Computed values

compound  symmetry  case  theory  remark  result
BaGeO3  R-3  -0.5% biaxial strain in the (11-20) plane  DFT (PBEsol)  -  E_strained − E_unstrained 0.349 meV atom⁻¹; average in-plane normal stress (+ tensile, − compressive) -0.800 GPa
In3Ga2P4Sb  R3m  +1.6% biaxial strain in the (0001) plane  optB88-vdW  -  E_strained − E_unstrained 4.615 meV atom⁻¹; average in-plane normal stress (+ tensile, − compressive) 1.792 GPa
Sn₂Pb₂S₂TeSe  #6  under uniaxial strain of -1.2% in the [100] direction  r2SCAN+rVV10  -  E_strained − E_unstrained 0.318 meV atom⁻¹; uniaxial stress (+ tensile, − compressive) -0.304 GPa
orthorhombic lanthanum scandium oxide  #62  +1.6% (001) biaxial strain, out-of-plane dimension fixed  r2SCAN+SOC  -  E_strained − E_unstrained 7.555 meV atom⁻¹; average in-plane normal stress (+ tensile, − compressive) 5.479 GPa
CaMnSi₂O₆  #148  -3% uniaxial deformation along [11-20], cell otherwise fixed  rigid-ion Morse (force field)  -  E_strained − E_unstrained 7.686 meV atom⁻¹; uniaxial stress (+ tensile, − compressive) -6.820 GPa
CdHgZn₂Se₄  #111  under +3% shear between [110] and [001]  MACE-MPA-0 (machine-learned potential)  -  E_strained − E_unstrained 1.891 meV atom⁻¹; tangential stress 0.750 GPa
stannite-type CZGeSe  -  +2% (001) biaxial strain, out-of-plane dimension fixed  DFT-LDA  -  E_strained − E_unstrained 7.823 meV atom⁻¹; average in-plane normal stress (+ tensile, − compressive) 2.997 GPa
ordered SrS₀.₅Se₀.₅  #123  -2.25% (110) biaxial strain, out-of-plane dimension fixed  r2SCAN meta-GGA  -  E_strained − E_unstrained 13.45 meV atom⁻¹; average in-plane normal stress (+ tensile, − compressive) -3.357 GPa
K2HgSnSe4  I-42m  -1.5% biaxial strain in the (001) plane  SG4  -  E_strained − E_unstrained 2.016 meV atom⁻¹; average in-plane normal stress (+ tensile, − compressive) -0.756 GPa
PbCdSn₂Se₄  #10  -0.8% equibiaxial strain in (001)  HISS  -  E_strained − E_unstrained 0.892 meV atom⁻¹; average in-plane normal stress (+ tensile, − compressive) -0.680 GPa
chalcopyrite copper gallium ditelluride  -  under uniaxial strain of +2% in the [100] direction  r2SCAN meta-GGA  -  E_strained − E_unstrained 1.695 meV atom⁻¹; uniaxial stress (+ tensile, − compressive) 1.014 GPa
Be₄Se₃O  #215  under uniaxial strain of -2% in the [110] direction  N12  -  E_strained − E_unstrained 3.434 meV atom⁻¹; uniaxial stress (+ tensile, − compressive) -3.960 GPa
Mo2CrS2Se4  P3m1  -1% biaxial strain in the (0001) plane  rVV10  not the ground state; doubtful  E_strained − E_unstrained 2.565 meV atom⁻¹; average in-plane normal stress (+ tensile, − compressive) -2.012 GPa
K₂NaH₂F  #8  +2.4% equibiaxial strain in (001)  r2SCAN meta-GGA  -  E_strained − E_unstrained 3.016 meV atom⁻¹; average in-plane normal stress (+ tensile, − compressive) 1.046 GPa
tetragonal scheelite bismuth orthovanadate  #88  +3% (110) biaxial strain, out-of-plane dimension fixed  optB88-vdW  -  E_strained − E_unstrained 18.34 meV atom⁻¹; average in-plane normal stress (+ tensile, − compressive) 6.016 GPa
Al₂BAs₃  #156  +1% equibiaxial strain in (0001)  MACE-MPA-0 (machine-learned potential)  -  E_strained − E_unstrained 1.985 meV atom⁻¹; average in-plane normal stress (+ tensile, − compressive) 1.549 GPa